Simulation summary

DFT (PBEsol) run on ordered Mg0.5Zn0.5SnSe1.5Te0.5 in Cm (remark: doubtful: the cell and its end members may not have kept one structure) finished: enthalpy of mixing ΔH_mix from the Cm end members Mg2Sn2Se3Te and Zn2Sn2Se3Te = 9.209 meV per atom